DFT results

At the Boltzmann equation in r2SCAN+U level, NbV3O8 (space group Cm) (remark: without scattering by spins) shows a ratio of the best direction's lattice thermal conductivity to the worst's at 300 K by the Boltzmann equation in r2SCAN+U of 1.65, a lattice thermal conductivity in its worst direction at 300 K by the Boltzmann equation in r2SCAN+U of 5.22 W/(m K) and a mean lattice thermal conductivity in r2SCAN+U at 300 K of 6.48 W/(m K).
At the Boltzmann equation in r2SCAN+U level, corundum-type Nb2Co4O9 (remark: without scattering by spins) shows a ratio of the best direction's lattice thermal conductivity to the worst's at 300 K by the Boltzmann equation in r2SCAN+U of 1.03, a lattice thermal conductivity in its worst direction at 300 K by the Boltzmann equation in r2SCAN+U of 4.35 W/(m K) and a mean lattice thermal conductivity in r2SCAN+U at 300 K of 4.44 W/(m K).
At the Boltzmann equation in r2SCAN+U level, Mn2GeO4 (space group Pbam) (remark: without scattering by spins) shows a ratio of the best direction's lattice thermal conductivity to the worst's at 300 K by the Boltzmann equation in r2SCAN+U of 1.89, a lattice thermal conductivity in its worst direction at 300 K by the Boltzmann equation in r2SCAN+U of 6.49 W/(m K) and a mean lattice thermal conductivity in r2SCAN+U at 300 K of 8.68 W/(m K).
According to Boltzmann equation in r2SCAN+U, rhombohedral VMgO2 (space group R-3m) (remark: without scattering by spins) has a ratio of the best direction's lattice thermal conductivity to the worst's at 300 K by the Boltzmann equation in r2SCAN+U of 1.68, a lattice thermal conductivity in its worst direction at 300 K by the Boltzmann equation in r2SCAN+U of 19.76 W/(m K) and a mean lattice thermal conductivity in r2SCAN+U at 300 K of 28.7 W/(m K).
According to Boltzmann equation in r2SCAN+U, rhombohedral Mn3Ag4O8 (space group R-3m) (remark: without scattering by spins) has a ratio of the best direction's lattice thermal conductivity to the worst's at 300 K by the Boltzmann equation in r2SCAN+U of 1.35, a lattice thermal conductivity in its worst direction at 300 K by the Boltzmann equation in r2SCAN+U of 11.82 W/(m K) and a mean lattice thermal conductivity in r2SCAN+U at 300 K of 13.2 W/(m K).
At the Boltzmann equation in r2SCAN+U level, VO (space group Pmmn) (remark: without scattering by spins) shows a ratio of the best direction's lattice thermal conductivity to the worst's at 300 K by the Boltzmann equation in r2SCAN+U of 1.32, a lattice thermal conductivity in its worst direction at 300 K by the Boltzmann equation in r2SCAN+U of 55.59 W/(m K) and a mean lattice thermal conductivity at 300 K by the Boltzmann equation in r2SCAN+U of 63.84 W/(m K).
According to Boltzmann equation in r2SCAN+U, rhombohedral Cr19NdO48 (space group R3) (remark: without scattering by spins) has a ratio of the best direction's lattice thermal conductivity to the worst's at 300 K by the Boltzmann equation in r2SCAN+U of 1.05, a lattice thermal conductivity in its worst direction at 300 K by the Boltzmann equation in r2SCAN+U of 0.75 W/(m K) and a mean lattice thermal conductivity at 300 K by the Boltzmann equation in r2SCAN+U of 0.77 W/(m K).
According to Boltzmann equation in r2SCAN+U, orthorhombic NiB4O7 (space group Ama2) (remark: without scattering by spins) has a ratio of the best direction's lattice thermal conductivity to the worst's at 300 K by the Boltzmann equation in r2SCAN+U of 1.39, a lattice thermal conductivity in its worst direction at 300 K by the Boltzmann equation in r2SCAN+U of 17.44 W/(m K) and a mean lattice thermal conductivity in r2SCAN+U at 300 K of 21.1 W/(m K).
At the Boltzmann equation in r2SCAN+U level, orthorhombic WCu2PbO6 (space group Cmcm) (remark: without scattering by spins) shows a ratio of the best direction's lattice thermal conductivity to the worst's at 300 K by the Boltzmann equation in r2SCAN+U of 3.24, a lattice thermal conductivity in its worst direction at 300 K by the Boltzmann equation in r2SCAN+U of 1.39 W/(m K) and a mean lattice thermal conductivity at 300 K by the Boltzmann equation in r2SCAN+U of 2.79 W/(m K).
According to Boltzmann equation in r2SCAN+U, monoclinic iron antimonate (space group P21/c) (remark: without scattering by spins) has a ratio of the best direction's lattice thermal conductivity to the worst's at 300 K by the Boltzmann equation in r2SCAN+U of 1.36, a lattice thermal conductivity in its worst direction at 300 K by the Boltzmann equation in r2SCAN+U of 17.56 W/(m K) and a mean lattice thermal conductivity in r2SCAN+U at 300 K of 19.8 W/(m K).
According to Boltzmann equation in r2SCAN+U, rhombohedral FeAlB2O6 (space group R32) (remark: without scattering by spins) has a ratio of the best direction's lattice thermal conductivity to the worst's at 300 K by the Boltzmann equation in r2SCAN+U of 1.04, a lattice thermal conductivity in its worst direction at 300 K by the Boltzmann equation in r2SCAN+U of 15.69 W/(m K), a mean lattice thermal conductivity at 300 K by the Boltzmann equation in r2SCAN+U of 16.15 W/(m K) and a mean lattice thermal conductivity in r2SCAN+U at 300 K in grains of 20 nm of 5.6 W/(m K).
According to Boltzmann equation in r2SCAN+U, monoclinic W2SrO6 (space group C2/m) (remark: without scattering by spins) has a ratio of the best direction's lattice thermal conductivity to the worst's at 300 K by the Boltzmann equation in r2SCAN+U of 1.93, a lattice thermal conductivity in its worst direction at 300 K by the Boltzmann equation in r2SCAN+U of 3.01 W/(m K) and a mean lattice thermal conductivity in r2SCAN+U at 300 K of 4.69 W/(m K).